First-principles data

orthorhombic AgSn2Se3 in Immm, #71, (010) surface plane, 8.6 Å film by DFT (r2SCAN) -> surface energy 0.31 J/m²
monoclinic Sb2SSeTe in P21/m, #11 by HSE06+D3 -> lattice constant a 7.234 Å, lattice constant b 4.051 Å, lattice constant c 10.29 Å, density 5.481 g/cm³, mean distance to the nearest neighbour 2.661 Å, β of the conventional cell 104.3 °
rhombohedral ScIn2AlN4 in R3m, #160, lead atom occupying an aluminum lattice site, 1 in 4 by DFT (PBEsol) -> substitution energy 5.55 eV
tetragonal Ca2Ru2O7 in I41/amd, #141, zinc atom occupying a ruthenium lattice site, 1 in 8 by hybrid DFT (HSE06) (remark: doubtful: the cell isn't fully relaxed) -> density of states within about 0.4 eV of the Fermi level 0.144 states/eV per atom
hexagonal NbMoSi in P-62m, #189, (10-10) surface plane, 17.9 Å film by hybrid DFT (HSE06) (remark: doubtful: it includes the strain energy of another functional's geometry) -> surface energy 2.98 J/m²
SrAg2In5 in Immm, (100) surface, 11.0 Å film by DFT (PBEsol) -> work function 3.99 eV
rhombohedral Ba6IrPt2 in R-3, #148, lanthanum atom occupying a barium lattice site, 1 in 24 by vdW-DF-C09 (remark: doubtful: it includes the strain energy of another functional's geometry) -> substitution energy -0.55 eV
tetragonal Li2MgGeTe4 in I-4, #82, antimony atom occupying a tellurium lattice site, 1 in 16 by r²SCAN+D3(BJ)-ATM -> net spin moment of the cell 1 μB, largest spin moment on one atom 0.334 μB